DFT results

Calculations on a surface Ru atom (bonded to H and 9 Ru; level with the adsorbate-free surface's top heavy atom; one of 2 alike) beside reacted SiH(NMe2)3 (split into C6H18N3Si (on Ru) and H (on Ru)) on bare Ru(0001) slab (adsorbate coverage of 0.99 per nm²) with r²SCAN on r²SCAN+rVV10 geometries (remark: other products may be lower) yield a Ru Bader charge (ground state) of 0.03 e and a Q_Bader of Ru (final state, incl. core-hole charge) of -0.25 e.